First-principles data

formula; space group; case; functional; remark; result
Co₂Fe₃; P3̄m1; under biaxial strain of -4.5% in the (0001) plane; DFT (LDA); -; "DOS within ~0.2 eV of EF 1.091 states/eV per atom; spin polarization around the Fermi energy -17.21 %; max. atomic spin moment ms 2.505 μB"
CrCd3; Pm-3m; -; LAK; not the ground state; "DOS within ~0.2 eV of EF 0.427 states/eV per atom; average Fermi velocity 9.564 10⁵ m/s; spin polarization around the Fermi energy -2.63 %; max. atomic spin moment ms 4.014 μB"